In the lab, ZnGeP2 (I-42d) shows a smallest direct gap of 2.39 eV (300 K, reflectance spectra). In the lab, ZnGeP2 (chalcopyrite, I-42d) shows a band gap of 2.2 eV (298 K).
Task: estimate the HSE06 result for ZnGeP2 (P-4m2).
Answer: computed direct gap E_g^dir 1.12 eV and computed fundamental gap including spin–orbit effects 0.91 eV

Q: What does r2SCAN give for TiNi14Zn (P4/mmm)?
A: The Ni–Ni nearest-neighbor distance is 2.45 Å, the shortest Ni–Zn bond length is 2.49 Å and the shortest Ti–Ni bond length is 2.49 Å.